Simulation summary

| formula | symmetry | case | functional | E$_{strained}$ − E$_{unstrained}$ [meV/atom] | average in-plane normal stress (+ tensile, − compressive) [GPa] |
|---|---|---|---|---|---|
| 3C-SiC | F-43m | +3% biaxial strain in the (111) plane | PET-OMat-S (machine-learned potential) | 30.36 | 14.56 |